Crystal	System	Method	Remark	Result
glassy SiO2 of low density	reaction Si-O + H2O → Si-OH + H-O of one molecule with one Si-O bond, representative scissile bond of 1.63 Å, attacked Si center 4-fold coordinated by O, departing O 2-fold by Si with a bond angle of 127°	r2SCAN on r2SCAN+rVV10 geometries	the same calculation in r2SCAN+rVV10 missed its lab check on reaction energies; the glass is a bond-switching model; other bonds change too	ΔEr with respect to the isolated gas molecule and the empty glass host (exothermic if < 0) 0.51 eV
model Ru native oxide: disordered RuO2 overlayer on Ru(0001), 3.8 OH per nm²	reaction Ru(tmm)(CO)3 → Ru(tmm)(CO)2* + CO (Ru(tmm)(CO)3 = tricarbonyl(trimethylenemethane)ruthenium) at a full inhibitor layer of acetic acid (bound by AcOH + OH* → C2H3O2* + H2O; 3.8 per nm²), supercell area of 1.57 nm²	r2SCAN+rVV10	not checked against measurements; one patch of a glass that a learned potential made	overall reaction energy, separated reactants to separated products 0.51 eV
Al(111) clean surface	reaction MoCl4* → MoCl3* + Cl* (further dissociation; following MoCl5 → MoCl4* + Cl*; the grafted Mo is bonded to four Al of the surface), surface supercell of 1.10 nm²	r2SCAN+rVV10	not checked against measurements; other bonds change too	reaction energy (negative = exothermic) 0.75 eV
amorphous-phase TiO2	reaction Ti-O + H2O → Ti-OH + H-O of one molecule with one Ti-O bond, scissile bond of 1.82 Å chosen to give a low-energy product, attacked Ti center 5-fold coordinated by O, departing O 2-fold by Ti with a bond angle of 146°	r2SCAN+rVV10	this method missed its lab check on reaction energies; a learned potential made the glass; other bonds change too; the search is unsure in glasses with a metal; the attacked bond doesn't fully break	ΔEr with respect to the isolated gas molecule and the empty glass host (exothermic if < 0) -0.90 eV
Ge(100) (2×1) reconstructed surface with every dimer atom capped by one H	reaction Ge-H* + GeH4 → Ge-GeH3* + H2, supercell area of 1.28 nm²	HSE06-D3(BJ)//r2SCAN+rVV10	not checked against measurements; other bonds change too	energy of the adsorbed products relative to the separated reactants -0.58 eV; overall reaction energy, separated reactants to separated products -0.53 eV; energy cost of desorbing the volatile by-product 0.05 eV
scission of surface-bound MoO(CH3) into surface-bound MoO and CH3 on Mo(110)	-	rev-vdW-DF2	this method puts whole depositions too far uphill	reaction energy relative to isolated adsorbed species, without coadsorbate interactions 0.05 eV
bare Cu(111)	reaction Ta(NMe2)5 → Ta(NMe2)4* + NMe2* (Ta(NMe2)5 = pentakis(dimethylamido)tantalum) at a full inhibitor layer of acetylacetone (enol) (bound by Hacac → C5H7O2* + ½ H2; 2.7 per nm²), 1.48 nm² cell	rev-vdW-DF2//r2SCAN+rVV10	not checked against measurements; a product has no bond to the surface, and might desorb; the inhibitors move aside, over an unknown barrier	energy of the adsorbed products relative to the separated reactants 1.21 eV
amorphous-phase MgAl2O4	reaction Mg-O + H2O → Mg-OH + H-O of one molecule with one Mg-O bond, at a representative 2.08 Å Mg–O bond, with the attacked Mg coordinated by 5 O, and the leaving O by 1 Al and 3 Mg at 89°, 109° and 128° to that bond	r2SCAN+rVV10	this method missed its lab check on reaction energies; a learned potential made the glass; other bonds change too; the search is unsure in glasses with a metal	ΔEr with respect to the isolated gas molecule and the empty glass host (exothermic if < 0) 0.69 eV
amorphous Si3N4 with 4.3 NH2 and 4.3 NH per nm², carrying the product of N-H* + Mo(NMe2)4 → N-Mo(NMe2)3* + HNMe2	reaction Mo(NMe2)3* + H2 → MoH(NMe2)2* + HNMe2, supercell area of 1.16 nm²	r2SCAN+rVV10	not checked against measurements; a structure isn't fully relaxed; its edge-sharing tetrahedra may be unusually reactive; one patch of a glass that a learned potential made; the reference surface relaxed to a lower form; the slab has a lower form	energy of the adsorbed products relative to the separated reactants 0.32 eV; overall reaction energy, separated reactants to separated products 0.91 eV; energy cost of desorbing the volatile by-product 0.59 eV
bare (100) surface of MgO	etch step PF3(g) → F (on 2 Mg) + PF2 (on 2 Mg and 1 O) (PF3 breaking its P-F bond), in-plane cell area of 1.41 nm²	RPBE//r2SCAN+rVV10	not checked against measurements; the product is barely a minimum	product energy minus the sum of the isolated reactant energies 0.39 eV
bare C54-TiSi2(001)	reaction [C2H5O]* + MoO2Cl2 → Cl* + [C2H5O]MoO2Cl at a full inhibitor layer of ethanol (bound by EtOH → C2H5O* + H*; 5.1 per nm²), 1.57 nm² cell	rev-vdW-DF2//r2SCAN+rVV10	not checked against measurements; other bonds change too; the slab has a lower form	energy of the adsorbed products relative to the separated reactants -0.48 eV; overall reaction energy, separated reactants to separated products -0.07 eV
the reaction TiH(NH2)F* → Ti(NH2)F* + H* on N/Ti-terminated TiN(100)	-	optB88-vdW//rev-vdW-DF2	this method puts whole depositions too far uphill	reaction energy relative to isolated adsorbed species, without coadsorbate interactions 0.76 eV
OSG (SiCOH) with a Si-CH2-Si to Si-O-Si ratio of 1:3 (Si32C16O48H32 cell)	reaction Si-O + H2O → Si-OH + H-O of one molecule with one Si-O bond, lowest obtained in a survey of bonds of the same type	r2SCAN+rVV10	this method missed its lab check on reaction energies; the glass is a bond-switching model	ΔEr with respect to the isolated gas molecule and the empty glass host (exothermic if < 0) -0.44 eV
splitting of surface-bound SiI3N(C(CH3)(NCH3))(CH3) into surface-bound SiI2N(C(CH3)(NCH3))(CH3) and one iodine adatom on the Ni-terminated (100) face of δ-phase Ni2Si (unit cell with b < a < c)	-	RPBE//rev-vdW-DF2	not checked against measurements; a lower, chelated state may have been missed	reaction energy relative to isolated adsorbed species, without coadsorbate interactions -1.79 eV
reaction Ru(C6H6)(chd)* → Ru(chd)* + C6H6* on Ru/Si-terminated CsCl-type RuSi(110)	chd: 1,3-cyclohexadiene	RPBE//rev-vdW-DF2	this method puts whole depositions too far uphill	reaction energy relative to isolated adsorbed species, without coadsorbate interactions -0.73 eV
decomposition of adsorbed CH3CH2C to adsorbed CH3CHC and adsorbed H on silicon-terminated TiSi(210) (indexed with b < c < a)	-	rev-vdW-DF2	not checked against measurements	reaction energy relative to isolated adsorbed species, without coadsorbate interactions 0.25 eV
amorphous HfO2 with 6.7 OH per nm²	reaction O-H* + Hf(MeCp)2Me2 → O-Hf(MeCp)Me2* + MeCpH (Hf(MeCp)2Me2 = dimethylbis(methylcyclopentadienyl)hafnium) at a full inhibitor layer of bis(dimethylamino)dimethylsilane (bound by SiMe2(NMe2)2 + H* → SiC4H12N* + C2H7N; 1.7 per nm²), 1.19 nm² cell	optB88-vdW//r2SCAN+rVV10	not checked against measurements; a surface atom is drawn up, over an unknown barrier; one patch of a glass that a learned potential made	energy of the adsorbed products relative to the separated reactants 1.42 eV; overall reaction energy, separated reactants to separated products 0.86 eV
amorphous WO3 with 4.1 OH/nm² (model of the native oxide on W)	reaction OH* + aniline → NHPh* + H2O, supercell area of 1.46 nm²	ωB97M-V//r2SCAN+rVV10	not checked against measurements; one patch of a glass that a learned potential made	overall reaction energy, separated reactants to separated products -0.03 eV; overall reaction energy, separated reactants to separated products (annealed surface) -0.12 eV
the reaction CH3C(C)CH2* → CH3C(C)CH* + H* on Al-terminated Al3Ti(110)	-	RPBE//rev-vdW-DF2	not checked against measurements	reaction energy relative to isolated adsorbed species, without coadsorbate interactions 0.13 eV
fluorinated monoclinic ZrO2(-111), with 18.0 F per nm²	etch step *ZrF4 + HCl(g) → *ZrF4-Cl + H (on 1 O) (HCl splitting its H-Cl bond), at a site with one Zr that starts bonded to O at 1.97, O at 1.99, O at 2.24, F at 2.02, F at 2.07, F at 2.16 and F at 2.36 Å, 1.33 nm² cell	rev-vdW-DF2//r2SCAN+rVV10	not checked against measurements; the product is barely a minimum; the surface is metastable, as it has a lower form	product energy minus the sum of the isolated reactant energies 1.21 eV
*CHCHCHC + *O → *CCHCHC + *OH on Ru(0001)	-	r2SCAN+rVV10//rev-vdW-DF2	not checked against measurements	reaction energy relative to isolated adsorbed species, without coadsorbate interactions 0.53 eV
the reaction Ir(CH3C(CH2)CH3)F5* → IrF5* + CH3C(CH2)CH3* on Al/Ir-terminated IrAl(110)	-	RPBE//rev-vdW-DF2	this method puts whole depositions too far uphill	reaction energy relative to isolated adsorbed species, without coadsorbate interactions -0.45 eV
dissociation of adsorbed SiH(CH3)2 into adsorbed Si(CH3)2 and H on W(110)	-	RPBE//rev-vdW-DF2	not checked against measurements	reaction energy relative to isolated adsorbed species, without coadsorbate interactions -0.16 eV
dissociation of (CH3)3CN* into CH3C(CH2)(CH3)N* and H* on Si-terminated hexagonal MoSi2(10-11)	-	optB88-vdW//rev-vdW-DF2	not checked against measurements	reaction energy relative to isolated adsorbed species, without coadsorbate interactions 0.25 eV